DFT results

compound	system	method	remark	F 1s binding-energy shift excluding final-state relaxation, relative to F bound to Xe in gaseous XeF2 [eV]
bare a-InGaZnO4 surface	F atom (bonded to Xe, and to In of the surface) of intact adsorbed XeF2, coverage 0.86 per nm²	r2SCAN ΔSCF on r2SCAN+rVV10 geometries	not checked against measurements; one small patch, and a learned potential made the glass; at best metastable, as a reacted form is lower	1.90